Computed values

crystal & space group & case & method & atomic volume [Å^3/atom] \\
\hline
tetragonal Be$_2$SeS & P$\bar{4}$m2 & periodic 1/1 multilayer & PET-OMAD-S (machine-learned potential) & 15.5 \\